Computed values

compound  symmetry  system  functional  remark  result
aluminum nitride (AlN)  -  vacancy–calcium defect pair (V_N–Ca_Al), total spin moment of 1 μB in the +1 charge state and 0 μB in the 0 charge state  DFT-HSE06  -  ΔQ in the one-dimensional configuration coordinate diagram (+1/0) 3.42 amu^½ Å; maximum ionic displacement between the +1 and 0 charge states 0.52 Å
M-phase (P21/c) HfO2 (-111) film with 6 layers of metal ions and vacuum on both sides  -  H2O coverage of 2 per 44 Å² on each side  r2SCAN+rVV10  the same calculation in HSE06 missed its lab check; sensitive to the arrangement of H; the k-mesh can miss a band edge  ionisation energy I from bulk Ev (mean of top and bottom faces) 6.50 eV
corundum (Al2O3)  -  vacancy–yttrium defect pair (V_O–Y_Al), charge +1, spin 1/2, about C1 symmetry, nucleus: O with 4 Al at 1.85 to 1.99 Å, 1.95 Å from the atom with the most spin  DD-PBE0 on HSE06 geometries  -  ¹⁷O isotropic hyperfine coupling constant -38.7 MHz; A_dip(¹⁷O) (A∥ = A_iso + 2A_dip) -6.23 MHz; ¹⁷O CQ 2.73 MHz; net spin within the atom's Voronoi cell 0.042 electrons
rutile SnO2  -  vacancy–tantalum defect pair (V_Sn–Ta_Sn), charge -2, spin 1/2, about C1 symmetry, nucleus: Sn with 6 O at 2.02 to 2.08 Å, 2.07 Å from the atom with the most spin  PBEsol on HSE06 geometries  -  net spin within the atom's Voronoi cell -0.006 electrons
α-cristobalite SiO2(101) slab bearing 4.9 single silanols (≡Si-OH) per square nanometer of surface  -  band of the Si-O stretch of OH bonded to Hf and Si (one mode per cell) at the reacting site before the step O-HfCl3* + NH3 → O-HfCl2(NH2)* + HCl (earlier: HfCl4 binds at O-H and loses Cl as HCl), 1.6 nm² supercell  rev-vdW-DF2  such values missed their lab check in r2SCAN+rVV10; less sure, as it couples to atoms that were held  harmonic wavenumber 800 1/cm
indium phosphide (InP)  -  sodium on the indium site, charge -1, spin 1/2, about C3v symmetry, nucleus: P with 4 In at 2.56 Å, 3.86 Å from the atom with the most spin, mean of 3 alike  DFT-HSE06  -  net spin within the atom's Voronoi cell 0.048 electrons; atomic s spin population ρs (PAW sphere) 0.002 electrons; p-projected spin magnetization within the atom's PAW sphere 0.028 electrons
aqueous cleavage of the Sn-O bond of Sn(CH3)(OH)2-OSn(OH)2CH3 (a cluster model of a tin-oxo resist) by HF with H3O⁺  -  microsolvated by 3 additional H2O, c(preassociated etchant) = 1 mol/L, entering ligand first adds to the metal center  ωB97M-V/SMD//B3LYP-D4  this method missed its lab check; includes the metal's uptake of water; the metal may hold too few waters; forms with a further bridge, which can be much lower, were left out  relative electronic energy of transition state 2 (Sn-O scission and H transfer, separated reactants as zero) -136.5 kJ/mol; relative electronic energy of the product complex (separated reactants set to zero) -159.0 kJ/mol
La/Cl co-substituted tetragonal Hf0.5Zr0.5O2 of space group P42/nmc, with La on 6.25% of cation sites and Cl on 3.12% of anion sites  -  unstressed, disorder represented by a single Hf15Zr15La2O62Cl2 quasirandom cell  DFT (LDA)  not checked against measurements; the tetragonal cell is distorted, and is tetragonal only on average  calculated band gap Eg (counting any defect levels) 3.8 eV
cubic Y2O3  No. 206  copper on the yttrium site, charge +2, spin 1, on the Y site with 6 O at a mean 2.28 Å, about C1 symmetry, nucleus: Cu with 4 O at 1.85 to 1.90 Å, part of the defect, 3.05 Å from the atom with the most spin  DD-PBE0 on HSE06 geometries  transition-metal guests' couplings missed their lab check; a lower, rearranged state exists  A_iso(⁶³Cu) -6.55 MHz; ⁶³Cu anisotropic hyperfine constant b (A∥ = a + 2b) 3.53 MHz
Pd2Al3 intermetallic  No. 164  freestanding 0.63-nm-thick (11-20)-oriented thin film, conduction along [1-100] at 300 K, 3 atomic planes thick  RPBE on rescaled r2SCAN geometries  not checked against measurements  width-normalized ballistic conductance 5.43 G₀/nm; ballistic conductance per unit cross-sectional area 0.655 ×10¹⁵ S/m²; ratio of ballistic conductance per cross-sectional area to that of the bulk 1.17; σ/σ_bulk (same constant τ) 0.793
monolayer ZrS2 on a polar monolayer of CuGaP2Se6  -  √3×√3 on 1×1 cells, rotated by 30°, the polar layer strained to fit, the polar layer's dipole away from ZrS2, which lies on its side without the Cu  rev-vdW-DF2 with spin-orbit coupling  not checked against measurements  VBM w.r.t. upper vacuum, at Γ (folded supercell zone) -5.928 eV; layer-projected weight of the valence band maximum (VBM) on layer 1 from the bottom 100 %; layer-projected weight of the valence band maximum (VBM) on layer 2 from the bottom 0.00 %; conduction-band minimum relative to the vacuum above (M point, folded supercell BZ) -5.503 eV; CBM weight on layer 1 from the bottom 3 %; CBM weight on layer 2 from the bottom 97 %
Rh(hfac) adsorbed on Rh(100)  -  hfac: hexafluoroacetylacetonate  optB88-vdW//rev-vdW-DF2  the same calculation in rev-vdW-DF2 missed its lab check; a bond is so stretched that an adsorbate may be little more than its pieces  formation energy w.r.t. Rh(s) + H2O(g) + CH4(g) + HF(g) + H2(g) 8.39 eV
La2O3(0001) (hexagonal phase, clean surface)  -  N atom (bonded to 2 C and Si, and to La of the surface; one of 2 alike) of intact adsorbed SiMe2(NMe2)2, adsorption density 0.83 nm⁻²  HSE06 ΔSCF on r2SCAN+rVV10 geometries  its lab check passed, but had no case like this; a little less sure, as it converged slowly  EB(N 1s) (adsorbate-free surface E_vac = 0, calibrated to one experimental line) 402.09 eV
the aqueous cleavage of the Sn-N bond of Sn(OH)3-NHSn(OH)3 (a cluster model of the oxidised surface of a nitride of Sn) by H2O2 (keeping its O-O bond)  -  3 further explicit waters, etchant at 1 mol/L, a path on which the metal first binds the new group  PBE0-D3(BJ)/SMD//B3LYP-D4  this method missed its lab check; includes the metal's uptake of water; the metal may hold too few waters; forms with a further bridge, which can be much lower, were left out  G(TS1) − G(separated reactants) for Sn–O bond formation with H transfer at 25 °C -61.7 kJ/mol; ΔG_TS2 (Sn-N breaking + H transfer, T = 25 °C, relative to the free reactants) -22.6 kJ/mol; ΔG of the product complex vs. separated reactants (25 °C) -94.0 kJ/mol
V_P near the Al2O3/InP(001) interface with In termination  -  2.0 Å into the InP from interface 1, the upper cation-terminated (001) face of InP against Al2O3, site bonded to 4 In  DFT-HSE06  one site in one model  total spin moment in charge state +1 0.00 Bohr magnetons; shortest In···In separation across the vacancy, charge state +1 2.87 Å
clean Ru(0001)  -  C atom (bonded to 3 C) of intact adsorbed Pt(MeCp)Me3, adsorption density 0.99 nm⁻²  RPBE ΔSCF on r2SCAN+rVV10 geometries  its lab check passed, but had no case like this; partly dissociated, with a bond stretched by over 18%; at best metastable, as a reacted form is lower  EB(C 1s) (EF = 0, calibrated to one experimental line) 284.06 eV
rhombohedral perovskite LaAlO3  -  vacancy–nitrogen defect pair (V_Al–N_O), charge +1, C1 symmetry, atom: the defect's N, with 2 O and 3 La as neighbours  DFT-r2SCAN  -  largest eigenvalue of the on-site force-constant matrix (all other atoms held fixed) 38.9 eV/Å²; self-force constant along the middle principal axis with the rest of the lattice frozen 24.6 eV/Å²; on-site IFC (softest axis, other atoms fixed) 6.76 eV/Å²
GaAlAs2 (P-4m2) containing 1.4×10²¹ Si atoms/cm³ in place of 6.25% of the As atoms  -  non-SOC calculation, ordered alloy host at its undoped r2SCAN lattice constants, periodic neutral impurity array  DFT-r2SCAN  not checked against measurements  doping-induced valence band edge shift (aligned at the host cores) 0.206 eV; Bloch character retained by the valence band edge 92 %; Si-projected weight of the valence-band edge 8.5 %; CBM energy of the doped crystal relative to the pristine CBM, after alignment at the host cores 0.117 eV; spectral weight retained by the conduction band edge 98 %; Si-projected weight of the conduction-band edge 1.8 %
Si(100)-(2×1), with one NH2 and one H on each dimer, and every NH2 on the same side of the row  -  band of the N-C stretch of CH2 bonded to C and N (mixed with the C-C stretch of CH3 bonded to C; wag of NH2 bonded to Hf and Si; the lower in wavenumber of 2 such; one mode per cell) at the reacting site after the step N-H* + Hf(NEtMe)4 → N-Hf(NEtMe)3* + HNEtMe, 1.2 nm² cell  rev-vdW-DF2  not checked against measurements; the product may have lower forms  out-of-plane IR intensity per cell 0.5 km/mol
InGaZnO4  P2/m  Al on Zn's site next to a vacancy of Ga, with its cations ordered, net spin 1 μB at charge -1 and 0 μB at charge -2  DFT-r2SCAN  one charge is never the lowest (negative U); the same atoms are lower as another defect; such energies were too low in their lab check  vertical emission energy for radiative capture of an electron by the defect in charge state -1 0.66 eV; vertical excitation energy from the defect level to the CBM, initial charge state -2 1.53 eV; vertical luminescence energy for valence-band hole capture, initial defect charge -2 0.26 eV; E_opt (vertical), hole photoionization to the valence band from charge -1 1.13 eV
tetragonal SrTiO3  I4/mcm  Cd on Ti's site, net spin 0 μB at charge 0 and 1 μB at charge -1  DD-r2SCAN  one charge is never the lowest (negative U); depends on the cell's size; may include a distortion of the host itself; from an extrapolated curve; such barriers missed their lab check, and real ones can be far lower  electron capture barrier Eb (classical, CCD, initial charge state q = 0) 0.17 eV; Marcus activation energy for electron capture by the defect in charge state 0 0.06 eV; Eb,p (classical, CC diagram, q = -1 before capture) 0.28 eV; hole capture barrier from Marcus theory (initial charge state -1) 0.32 eV
amorphous In-Ga-Zn-O (In:Ga:Zn = 3:2:1)  -  O atom (bonded to 1 In, 1 Ga and 1 Zn; 2.31 Å from the defect) at an O vacancy holding two H (charge +2; as one H on metal and a hydroxyl; the missing O was bonded to 2 In and 1 Ga; nearest metals In at 2.0 Å, In at 2.1 Å, Ga at 2.8 Å, Ga at 3.0 Å and Ga at 3.4 Å)  LAK on r2SCAN geometries  such values missed their lab check; a learned potential made the glass; the sign means little, as η is near 1  ¹⁷O NMR quadrupolar coupling parameter C_Q -4.69 MHz
amorphous In-Ga-Zn-O (In:Ga:Zn = 2:3:1)  -  O atom (bonded to 1 In and 2 Ga; 3.06 Å from the defect) at an O vacancy (charge +2; the missing O was bonded to 2 Ga and 1 Zn; nearest metals Ga at 2.0 Å, Zn at 2.1 Å, Zn at 2.7 Å, Ga at 3.2 Å and Ga at 3.2 Å)  DFT-r2SCAN  not checked against measurements; a learned potential made the glass; includes a lasting rearrangement of the glass; without the cell's charged background, about 0.2 eV higher per unit of positive charge; with the core hole its sign may differ  initial-state ΔBE(O 1s) vs. the O mean in the defect-free film 0.43 eV; initial-state O 1s core-level shift (CLS) from the same atom's binding energy in the pristine structure 0.37 eV
thermal ALD of TiN on N/Ti-terminated TiN(100) from Ti(N(CH3)2)3Cp, then N2H4  -  doses: 10 Pa for 2 s then 100 Pa for 10 s, with 5 s purges  a mean-field microkinetic model on r2SCAN+rVV10//rev-vdW-DF2 (worse than guessing on published processes)  this model missed its lab check; the model lacks some of a nitride's states, so a lack of growth may be false; growth from the precursor alone may be false; the model has no sink for the precursor's carbon, so any that stays limits growth  T_min of the ALD window (scan range 50–400 °C) 375 °C
a single Bi adatom on Al(111)  -  unreacted with the surface  RPBE  the same calculation in r2SCAN+rVV10 missed its lab check  single-atom adsorption strength relative to the gas-phase atom (higher = more strongly bound) 2.52 eV
amorphous Al2O3 sandwiched between Mo(110) electrodes with 6.2 additional O atoms/nm²  -  Mo atom (bonded to 1 O at 2.47 Å, 1 Cl at 2.48 Å and 9 Mo at 2.53 to 3.23 Å; bonded to the added Cl; in the electrode's outer plane) at interstitial Cl (2.2 Å into the amorphous Al2O3 from the electrode's outer plane) in a stack  r2SCAN ΔSCF  atoms' shifts narrowly missed their lab check; one small model of the interface; the stack has a lower, rebuilt form; includes a wider rearrangement of the stack  EB(Mo 3d, with defect) − EB(Mo 3d, same atom without defect) -0.39 eV
O vacancy decorated with NH near the interface of amorphous La2O3 on amorphous SiO2  -  0.5 Å deep in a-La2O3, measured from interface 1  HISS  one site in one model; a metastable level in HSE06; the passivant doesn't stay bonded at the defect; includes a wider rearrangement of the stack; involves a charge at which the stack's own anions bond to each other; an unsure charge correction; its depth differs with its charge; the same calculation in HSE06 missed its lab check  thermodynamic transition level ε(+5/+4) relative to the valence band maximum of amorphous La2O3 2.26 eV
amorphous In-Zn oxide (In:Zn = 2:1)  -  O atom (bonded to 4 In; 3.82 Å from the defect) at interstitial H (charge +1; as a hydroxyl; nearest metals Zn at 2.4 Å, In at 2.6 Å, In at 2.7 Å, In at 2.7 Å and Zn at 3.0 Å)  HSE06 on r2SCAN geometries  such values missed their lab check; a learned potential made the glass; includes a lasting rearrangement of the glass; the sign means little, as η is near 1  ¹⁷O NMR quadrupolar coupling parameter C_Q 1.64 MHz
ordered Hf0.5Zr0.5O2  No. 7  yttrium–tungsten defect pair (Y_Hf–W_Hf), polar orthorhombic phase, Hf and Zr in alternate (001) planes, charge 0, spin 1/2, about C1 symmetry, nucleus: Zr with 7 O at 2.02 to 2.27 Å, 3.41 Å from the atom with the most spin  DFT-HSE06  -  net spin within the atom's Voronoi cell 0.007 electrons; atomic s spin population ρs (PAW sphere) 0.002 electrons; integrated d spin density inside the atomic PAW sphere 0.005 electrons
surface reaction CH3CHC* → CH2CHC* + H* over θ-CuAl2(101) (Al/Cu termination)  -  -  harmonic transition-state theory on RPBE//rev-vdW-DF2  -  log10 k_fwd (s⁻¹) at 200 °C -1.4; log10 k_fwd (s⁻¹) at 300 °C 1.0; log10 k_fwd (s⁻¹) at 400 °C 2.8; common logarithm of the rate constant of the back reaction in s⁻¹ per site, at 300 °C and unit coverages 4.7
amorphous InZnO_x (In/Zn = 1/2)  -  O atom (bonded to 2 In and 2 Zn; 2.90 Å from the defect) at interstitial H (charge +1; as a hydroxyl; nearest metals Zn at 2.4 Å, Zn at 2.4 Å, Zn at 2.5 Å, Zn at 2.6 Å and In at 2.6 Å)  HSE06 on r2SCAN geometries  such values missed their lab check; a learned potential made the glass  ¹⁷O NMR quadrupolar coupling parameter C_Q -2.47 MHz
bixbyite In2O3  Ia-3  Al on In's site next to Mo on In's site, charge +1, spin 1, on the In site with 6 O at a mean 2.18 Å and the In site with 6 O at a mean 2.19 Å, about C1 symmetry, nucleus: In with 6 O at 2.16 to 2.28 Å, 3.38 Å from the atom with the most spin  r2SCAN on HSE06 geometries  the isotropic part lacks core polarization  ¹¹⁵In isotropic hyperfine constant 157 MHz; axial hyperfine parameter b for indium-115 (with A∥ = a + 2b) 1.73 MHz